Simulation summary

Crystal  System  Functional  Remark  Result
H-covered Si(111)  reaction CH3(g) + H* → CH4(g) (abstraction by a radical) at a surface Si atom, 1.15 nm² cell  r2SCAN+rVV10  not checked against measurements  E_ads before reaction (negative = bound) -0.08 eV; overall reaction energy, from separated reactants to separated products -1.19 eV; reaction energy from separated reactants to adsorbed products, before desorption -1.27 eV; ΔE_des of the gaseous product 0.08 eV
SiO₂(101) surface (α-cristobalite) bearing 4.9 OH/nm² as single silanols  reaction O-WCl4* + AlEt3 → O-WEtCl3* + AlEt2Cl (ligand swap with a co-reactant; following O-H* + WCl5 → O-WCl4* + HCl; the grafted W is bonded to one O and one OH of the surface), in-plane supercell area 1.63 nm²  r2SCAN+rVV10  not checked against measurements  E_ads before reaction (negative = bound) -1.32 eV; overall reaction energy, from separated reactants to separated products -0.80 eV; energy of the separated products relative to the separated reactants, at the best site found -0.91 eV; reaction energy from separated reactants to adsorbed products, before desorption -2.09 eV; ΔE_des of the gaseous product 1.30 eV